Simulation summary

ordered La3As1.5P0.5 (Cm) by HISS => density of states within about 0.2 eV of the Fermi energy 0.417 states/eV per atom
AuPd2Zn (P4/mmm) by PET-OMAD-S (machine-learned potential) => formation energy -0.36 eV per atom